Calculated properties

| Crystal | System | Functional | Remark | Hf 4f7/2 binding energy (referenced to the vacuum level of the adsorbate-free surface, calibrated to one measured line) [eV] |
|---|---|---|---|---|
| hydroxylated (001) face of monoclinic-phase HfO2 bearing 7.6 bridging OH groups per square nanometer | surface Hf atom (bonded to 6 O, and to O of the adsorbate; 1.1 Å below the adsorbate-free surface's top heavy atom) beside intact adsorbed acetylacetone (enol), θ = 0.95 nm⁻² | HSE06 ΔSCF on r²SCAN+rVV10 geometries | its lab check passed, but had no case like this; its calibration, in a metal, may not carry over; at best metastable, as a reacted form is lower; less sure for a transition metal in a compound | 21.42 |